First-principles data

fluorinated monoclinic HfO₂(-111) surface at a F coverage of 18.3 nm⁻², reaction Hf(OCH3)2* + F* + Si(CH3)3(OCH3)(g) → Hf(OCH3)3* + SiF(CH3)3(g) at a top Hf atom (originally bonded to 6 F; already out on the surface, 6.3 Å from its lattice site), rebuilt surface, 1.31 nm² simulation cell; HSE06-D3(BJ)//r²SCAN+rVV10 (remark: not checked against measurements; includes a rearrangement of the surface; the surface has many rebuilt forms, and lower ones may exist; the surface is metastable, as it has a lower form); reaction energy of the ligand's uptake -0.35 eV
GaF₃(01-12) surface with one added formula unit of GaF₃, reaction GaBr2* + F* + SiBr4(g) → GaBr3* + SiFBr3(g) at the added Ga atom (originally bonded to 6 F), surface unit cell of 2.01 nm²; ωB97M-V//r²SCAN+rVV10 (remark: not checked against measurements; a state may be metastable); reaction energy of the ligand's uptake -0.71 eV